formula; space group; functional; bulk modulus [GPa]
NbSF₂; P4/mmm, no. 123; GGA-PBEsol; 110
CuAu-ordered InGaSb2; P-4m2; PBE+D3; 45